{"formula": "the gas-phase dissociative electron attachment e⁻ + In(OAc)2 → In(OAc)⁻ + OAc", "xc": "ωB97M-V//ωB97X-D3(BJ)", "remark": "not checked against measurements", "0 K thermochemical threshold energy [eV]": 1.99}
{"formula": "dissociative electron attachment to gas-phase Nb(SH)₅ forming SH⁻ and Nb(SH)₄", "xc": "r2SCAN-D4//ωB97X-D3(BJ)", "remark": "not checked against measurements", "0 K thermochemical threshold energy [eV]": -0.15}
{"formula": "the gas-phase dissociative ionization e⁻ + Sn(iPr)(NMe2)2 → Sn(iPr)(NMe2)⁺ + NMe2 + 2 e⁻", "xc": "PBE0-D3(BJ)//ωB97X-D3(BJ)", "remark": "not checked against measurements", "0 K thermochemical threshold energy [eV]": 8.17}
{"formula": "gas-phase dissociative ionization e⁻ + SbEt3 → SbEt2⁺ + C2H5 + 2 e⁻", "xc": "ωB97M-V//ωB97X-D3(BJ)", "remark": "not checked against measurements", "0 K thermochemical threshold energy [eV]": 9.60}